Calculated properties

Compound; Symmetry; Case; Functional; Result
AsSe₂; C2/m, #12; (1 1 0) surface plane, outermost layer As, subsurface AsSe; r2SCAN+rVV10; isotropic part of the surface stress tensor (positive for tension) 0.2 N/m
ordered Mg₀.₅Cd₀.₅Te; I-42d, #122; substitutional indium on the cadmium site (In_{Cd}); DD-RSH-CAM; "E(+1/0) - E_VBM 2.39 eV; E_CBM - E(+1/0) 0.60 eV; E(0/−1) - E_VBM 2.48 eV; E_CBM - E(0/−1) 0.50 eV"
Fe(SO4)2; C2/m; -; r2SCAN+U+rVV10; "net magnetisation M of the isolated layer 6 μB per formula unit; layer height h from lowest to highest nucleus 5.68 Å; interlayer spacing in the crystal 6.11 Å; closest interlayer contact distance 2.72 Å"
In2TeSe4; I4/m; interstitial Te; hybrid DFT (HSE06); "E(+4/+3) - E_VBM 0.41 eV; E_CBM - E(+4/+3) 1.64 eV; E(0/−2) - E_VBM 1.72 eV; E_CBM - E(0/−2) 0.33 eV"